At the r2SCAN+rVV10 level, HgTaS2 (R-3m) shows a volumetric mass density of 8.64 g/cm^3, an energy relative to competing phases of 54 meV/atom, a cohesive energy per atom of 4.68 eV/atom and a density of states at the Fermi energy of 0.41 per eV per atom. According to DFT-r2SCAN, ZnPt4S5 (I-4m2, No. 119) has a volumetric mass density of 8.86 g/cm^3, an energy relative to competing phases of 43 meV/atom and a cohesive energy per atom of 4.49 eV/atom.